Computed values

Calculations on La on Hf's site next to W on Hf's site in monoclinic HfO2 (P21/c) (charge -1, spin 1, about C1 symmetry, nucleus: W with 7 O at 1.97 to 2.21 Å, part of the defect and with the most spin) with HSE06 (remark: transition-metal guests' couplings missed their lab check; the orbital term is left out, and may be large; the isotropic part lacks core polarization; in a test radical the isotropic part was over 25% off the all-electron value) yield an axial hyperfine parameter b for ¹⁸³W (with A∥ = a + 2b) of -9.82 MHz.